When NaTl2Bi (Fm-3m) is calculated with PW91 (remark: doubtful: differences from other cells or methods may come from unequal k-meshes, smearings or other settings), the wavenumber of the lowest-lying optical phonon at the Brillouin zone centre (negative if imaginary) is 59.32 cm⁻¹.
When ScInGa2O6 (R3) is calculated with MACE-MPA-0 (machine-learned potential), the wavenumber of the lowest-lying optical phonon at the Brillouin zone centre (negative if imaginary) is 141.0 cm⁻¹.
We ran DFT (PBEsol) on LiAu2N (P4/mmm) and found that its wavenumber of the lowest-lying optical phonon at the Brillouin zone centre (negative if imaginary) is -97.71 cm⁻¹.
We ran PET-OMAD-S (machine-learned potential) on Cd6SeTe5 (P2/m) and found that its wavenumber of the lowest-lying optical phonon at the Brillouin zone centre (negative if imaginary) is 23.88 cm⁻¹.